compound; space group; case; functional; E_f [eV]
Ta5W2; R-3m; neutral antisite W on the Ta sublattice (next to 7 Ta and 1 W), 28-atom cell, W-rich growth conditions; PET-OMAD-S (machine-learned potential); -0.34
UCu2As2; P-3m1; neutral Cu vacancy, supercell size: 30 atoms, reference: pure elements; DFT-PBEsol; 0.58